{"formula": "am-SiO2 with a surface OH concentration of 4.1 per nm²", "case": "N atom (in a molecule with no bond to the surface; bonded to 2 C and Si; accepting an H bond from O) of intact adsorbed trimethyl(pyrrolidino)silane, coverage 0.69 per nm²", "xc": "HSE06 ΔSCF on r2SCAN+rVV10 geometries", "remark": "not checked against measurements; one small patch, and a learned potential made the glass; the surface is metastable, as it has a lower form; at best metastable, as a reacted form is lower", "core-level N 1s binding-energy shift (relative to N bonded to 2 C and Si in gaseous SiMe3(NC4H8)) [eV]": 0.94}